At the HSE06 level, orthorhombic Pd1 Pt1 Rh6 (No. 65) shows a calculated energy band gap of 0.00 eV.